DFT results

DFT-LDA predicts that MoWO<sub>4</sub>Cl<sub>4</sub> (space group Pm) (remark: doubtful: it includes the strain energy of another functional's geometry) has an E<sub>mix</sub> (ref. WO<sub>2</sub>Cl<sub>2</sub> and MoO<sub>2</sub>Cl<sub>2</sub>, both Pmc21) of 1.714 meV atom⁻¹.

r2SCAN+D4 predicts that the (11-20) face of InAlSb<sub>2</sub> (space group P3m1) (8.9 Å film) has an E<sub>vac</sub> − E<sub>CBM</sub> of 3.9 eV.

DFT-LDA gives the point defect Cl<sub>S</sub> (next to 3 Mo) in TiMoS<sub>4</sub> (space group P-6m2) (6.25% Cl) a D(E) averaged from about 0.4 eV below to about 0.4 eV above E<sub>F</sub> of 0.263 states/eV per atom.

DFT (PBEsol) predicts that the (001) face of rock-salt yttrium arsenide (space group Fm-3m) (17.2 Å film) has a D(E) averaged from about 0.2 eV below to about 0.2 eV above E<sub>F</sub> of 0.109 states/eV per atom.

DFT (PBEsol) gives Hf<sub>3</sub>Ge<sub>3</sub>N<sub>4</sub>O<sub>6</sub> (space group Amm2) an electron band mass of 0.32 m0.

DFT (PBE) gives the point defect P<sub>N</sub> (next to 1 Al and 3 Ga) in GaAlN<sub>2</sub> (space group R3m) (1 in 14) an energy of substitution of 2.5 eV.

Experimentally, Al0.5In0.5N (alloy, wurtzite, P63mc) has an optical gap of 2.56 eV (film, sputtered on sapphire, degenerate n-type 10^20-10^21 cm-3, Burstein-Moss shifted). PBE0@PBE gives the (11-20) face of InAlN<sub>2</sub> (space group P3m1) (5.0 Å film) a theoretical band gap of 2.5 eV.

PET-OMAD-S (machine-learned potential) gives P substituting for C (site 4 of 6) in TaSiC2 (space group P3m1) (1 in 18) an energy of substitution of -0.4 eV.

r2SCAN meta-GGA predicts that Cd substituting for Li (site 5 of 6) in KNaLi6Pb2O8 (space group P1) (1 in 12) has an a-axis length of 5.929 Å, a unit-cell edge length b of 6.087 Å, a lattice constant c of 6.837 Å, an average bond length at the dopant site (4 nearest neighbors) of 2.169 Å and a change in cell volume per atom of 3.887 %.

DFT (PBEsol) predicts that the point defect Mn<sub>Fe</sub> in FeCo<sub>2</sub>B (space group Pnma) (25% Mn) has a D(E) averaged from about 0.4 eV below to about 0.4 eV above E<sub>F</sub> of 0.943 states/eV per atom, a spin polarization around the Fermi energy of -42.23 %, a total magnetic moment per cell of 18.17 μ_B and a largest on-site spin moment of 2.624 μ_B.

PET-MAD-S 1.6+D3(BJ) (machine-learned potential) gives the (0001) face of indium sulfide (space group R-3c) (11.6 Å film) an E<sub>surf</sub> of 0.3 J m-2.

DFT (PBEsol) predicts that the (110) face of KNaSe (space group F-43m) (10.3 Å film) has an ionisation energy of 3.9 eV.